crystal  space group  system  theory  net Bader charge of one nitrogen atom located 4.1 Å from the centre of the defect [e]  net Bader charge of one nitrogen atom located 4.6 Å from the centre of the defect [e]
beta-Si3N4  #176  O-on-N substitution adjacent to a Si antisite on the N site, charge state 0, at the N site coordinated by 3 Si at 1.73–1.74 Å  r²SCAN  -2.32  -2.31